## ordered In0.5Ga0.5Sn [No. 123], Ga-site Zn, 1 in every 8 substituted
hybrid DFT (HSE06) results
remark: doubtful: the cells may differ in a second way, such as a distortion that only some of them made, so their differences needn't come from the stated change
electronic density of states near the Fermi level (within about 0.4 eV): 0.431 states/eV per atom

## Co4Ag5Cu3 [P3m1], Fe substituting for Co (next to 9 Co and 3 Cu), 25% Fe
DFT-PBEsol results
electronic density of states near the Fermi level (within about 0.4 eV): 0.714 states/eV per atom
spin polarisation near the Fermi level: -53.76 %
total magnetic moment per cell: 7.629 Bohr magnetons
largest on-site spin moment: 2.593 Bohr magnetons

## Sr4CaTe5 [I4/mmm], neutral Te vacancy (next to 6 Sr), 30-atom cell, from the pure elements
hybrid DFT (HSE06) results
remark: doubtful: it includes the strain energy of another functional's geometry
formation enthalpy: 4.43 eV

## VNi3(10-10) surface [No. 194], slab thickness = 8.5 Å
DFT-PBEsol results
electronic density of states near the Fermi level (within about 0.2 eV): 0.738 states/eV per atom

## Pt2CoNiGa2 [P-1]
PET-OMat-S (machine-learned potential) results
mean atomic volume: 13.7 A^3/atom

## La3InGe(110) surface [No. 69], slab thickness = 5.8 Å
DFT (r2SCAN) results
average nearest-neighbor distance: 2.964 Å
film thickness t from the outermost nuclear positions: 5.319 Å
smallest interatomic separation: 2.878 Å

## ZrTaC2(100) surface [No. 129], slab thickness = 8.0 Å
hybrid DFT (HSE06) results
E_vac − EF: 3.38 eV

## Cd3Zn2S3Se2 [Imm2], (100) surface, 8.1 Å film
DFT-PBEsol results
conduction band minimum below the vacuum level: 4.16 eV